First-principles data

1. 2H-WSe2, Ce substituting for W (Ce_W): HSE06 nearest-neighbour Ce–Se distance, charge state 0 2.70 Å, Ce displacement from the ideal lattice site, charge state 0 0.00 Å, nearest-neighbour Ce–Se distance, charge state -1 2.71 Å, Ce displacement from the ideal lattice site, charge state -1 0.02 Å, nearest-neighbour Ce–Se distance, charge state -2 2.70 Å, Ce displacement from the ideal lattice site, charge state -2 0.02 Å